Computed values

At the GGA-PBEsol level, Ti7C3N4 [I4mm] (+3% biaxial strain in the (001) plane) shows an electronic DOS in a window of about ±0.4 eV centered on the Fermi energy of 0.341 states/eV per atom, a strain-induced change in total energy of 31.82 meV atom⁻¹ and a mean in-plane normal stress in the tension-positive convention of 16.71 GPa.
At the revPBE level, CoNiSi$_{4}$ [C2/m] (uniaxial strain ∥ [001]: +3%, transverse dimensions constant) shows an electronic DOS in a window of about ±0.4 eV centered on the Fermi energy of 0.211 states/eV per atom.
At the GGA-PBEsol level, LuLaRu$_{6}$Si$_{4}$ [P6/mmm] (under an applied pressure of 3 GPa) shows an electronic DOS in a window of about ±0.4 eV centered on the Fermi energy of 0.794 states/eV per atom.
At the r²SCAN level, pyrite-type PdSe$_{2}$ shows an electronic DOS in a window of about ±0.4 eV centered on the Fermi energy of 0.535 states/eV per atom.
According to LDA, CaHfCo5Ni5 [Cmm2] (-2.4% uniaxial strain along [010]) has an electronic DOS in a window of about ±0.4 eV centered on the Fermi energy of 1.352 states/eV per atom, a spin polarization near the Fermi level of -42.01 %, a highest spin moment of any atom of 1.319 Bohr magnetons, a strain-induced change in total energy of 5.109 meV atom⁻¹ and a uniaxial stress σ (positive in tension) of -5.353 GPa.
According to GFN1-xTB (tight binding), AlB$_{5}$As$_{6}$ [Amm2] (under an applied pressure of 1 GPa) has an electronic DOS in a window of about ±0.4 eV centered on the Fermi energy of 0.108 states/eV per atom.
At the r²SCAN level, Ta$_{2}$W$_{3}$VC$_{6}$ [Cm] shows an electronic DOS in a window of about ±0.4 eV centered on the Fermi energy of 0.496 states/eV per atom.
According to PBE+rVV10L, Ta$_{4}$Nb$_{2}$C$_{3}$N$_{3}$ [P$\bar{6}$2m] has an electronic DOS in a window of about ±0.4 eV centered on the Fermi energy of 0.507 states/eV per atom.
At the LDA level, Pt$_{6}$Si$_{5}$ [P2$_{1}$/m] (uniaxial strain ∥ [010]: -3%, transverse dimensions constant) shows an electronic DOS in a window of about ±0.4 eV centered on the Fermi energy of 0.157 states/eV per atom.
At the GGA-PBE level, Nb$_{8}$CN$_{7}$ [P$\bar{3}$m1] (+3% [1$\bar{1}$00]/[0001] shear strain) shows an electronic DOS in a window of about ±0.4 eV centered on the Fermi energy of 0.276 states/eV per atom, a strain-induced change in total energy of 5.466 meV atom⁻¹ and a τ of 5.346 GPa.
At the r²SCAN level, RuCoNi$_{2}$Si$_{8}$ [P2/m] shows an electronic DOS in a window of about ±0.4 eV centered on the Fermi energy of 0.220 states/eV per atom.
According to rev-vdW-DF2, Ge7SiC8 [P3m1] (-0.8% biaxial strain in the (0001) plane) has an electronic DOS in a window of about ±0.4 eV centered on the Fermi energy of 0.170 states/eV per atom, a strain-induced change in total energy of 1.768 meV atom⁻¹ and a mean in-plane normal stress in the tension-positive convention of -2.808 GPa.
At the GGA-PBEsol level, NbMoS$_{4}$ [P$\bar{3}$m1] (remark: doubtful) shows an electronic DOS in a window of about ±0.4 eV centered on the Fermi energy of 0.351 states/eV per atom.
At the r²SCAN+rVV10 level, SnC$_{11}$ [P$\bar{6}$m2] shows an electronic DOS in a window of about ±0.4 eV centered on the Fermi energy of 0.072 states/eV per atom.
At the LDA level, GeSiCSn [P3m1] shows an electronic DOS in a window of about ±0.4 eV centered on the Fermi energy of 0.290 states/eV per atom.
According to GGA-PBE, NiMn$_{2}$Se$_{4}$ [Fd$\bar{3}$m] (+1.5% [001] uniaxial strain) (remark: doubtful) has an electronic DOS in a window of about ±0.4 eV centered on the Fermi energy of 0.556 states/eV per atom, a spin polarization near the Fermi level of 25.50 %, a highest spin moment of any atom of 3.225 Bohr magnetons, a strain-induced change in total energy of 0.937 meV atom⁻¹ and a uniaxial stress σ (positive in tension) of 1.107 GPa.
At the LDA level, Mg2Pd [P6222] (on the lattice of Mg2Ni) shows an electronic DOS in a window of about ±0.4 eV centered on the Fermi energy of 0.346 states/eV per atom.
According to GGA-PBE, La$_{2}$Ru$_{6}$SiGe$_{3}$ [P$\bar{6}$m2] (-1.2% biaxial strain parallel to (0001)) has an electronic DOS in a window of about ±0.4 eV centered on the Fermi energy of 0.888 states/eV per atom and a mean in-plane normal stress in the tension-positive convention of -2.977 GPa.
According to r²SCAN+rVV10, TaSi3C4 [P3m1] has an electronic DOS in a window of about ±0.4 eV centered on the Fermi energy of 0.134 states/eV per atom.
At the WC level, Pd$_{4}$Au$_{3}$Ag$_{2}$In$_{3}$ [P$\bar{3}$m1] (under an applied pressure of 12 GPa) shows an electronic DOS in a window of about ±0.4 eV centered on the Fermi energy of 0.320 states/eV per atom.
According to GGA-PBE, PdNi6Cu2Sn3 [P-3m1] has an electronic DOS in a window of about ±0.4 eV centered on the Fermi energy of 0.567 states/eV per atom.
According to r²SCAN, TiW$_{2}$NbCo$_{8}$ [R3m] has an electronic DOS in a window of about ±0.4 eV centered on the Fermi energy of 1.123 states/eV per atom, a spin polarization near the Fermi level of -14.88 % and a highest spin moment of any atom of 1.766 Bohr magnetons.
At the GGA-PBEsol level, Ti4CoNi3Si4 [Pm] (+2% biaxial strain in the (001) plane) shows an electronic DOS in a window of about ±0.4 eV centered on the Fermi energy of 0.676 states/eV per atom.
At the GGA-PBEsol level, CoPtCu [P3m1] (remark: not the ground state) shows an electronic DOS in a window of about ±0.4 eV centered on the Fermi energy of 1.028 states/eV per atom and a highest spin moment of any atom of 1.746 Bohr magnetons.
According to r²SCAN, Ta$_{3}$WSi$_{8}$ [C2] has an electronic DOS in a window of about ±0.4 eV centered on the Fermi energy of 0.420 states/eV per atom.
At the GGA-PBEsol level, Zr$_{5}$AuSn$_{3}$ [P6$_{3}$/mcm] shows an electronic DOS in a window of about ±0.4 eV centered on the Fermi energy of 0.761 states/eV per atom.
At the TPSS level, TaMn$_{6}$Al$_{3}$As$_{3}$ [P$\bar{6}$m2] shows an electronic DOS in a window of about ±0.4 eV centered on the Fermi energy of 0.577 states/eV per atom, a spin polarization near the Fermi level of 0.58 % and a highest spin moment of any atom of 2.033 Bohr magnetons.
At the r²SCAN level, TiVO$_{4}$ [Pmn2$_{1}$] (+1.5% biaxial strain parallel to (001)) shows an electronic DOS in a window of about ±0.4 eV centered on the Fermi energy of 0.300 states/eV per atom, a spin polarization near the Fermi level of 99.88 % and a highest spin moment of any atom of 1.078 Bohr magnetons.
At the WC level, Co4GaGe3 [Pmc21] (at 6 GPa) shows an electronic DOS in a window of about ±0.4 eV centered on the Fermi energy of 0.791 states/eV per atom.
According to GGA-PBEsol, Hf$_{2}$Ta$_{3}$Nb$_{2}$C$_{7}$ [I4mm] (-1% biaxial strain parallel to (001)) has an electronic DOS in a window of about ±0.4 eV centered on the Fermi energy of 0.287 states/eV per atom, a strain-induced change in total energy of 5.746 meV atom⁻¹ and a mean in-plane normal stress in the tension-positive convention of -8.301 GPa.
At the GGA-PBEsol level, MoAl$_{12}$ [Im$\bar{3}$] (-3% [111] uniaxial strain) shows an electronic DOS in a window of about ±0.4 eV centered on the Fermi energy of 0.315 states/eV per atom, a strain-induced change in total energy of 5.957 meV atom⁻¹ and a uniaxial stress σ (positive in tension) of -3.789 GPa.
At the GGA-PBE level, WVSi$_{4}$ [I4$_{1}$/amd] shows an electronic DOS in a window of about ±0.4 eV centered on the Fermi energy of 0.321 states/eV per atom.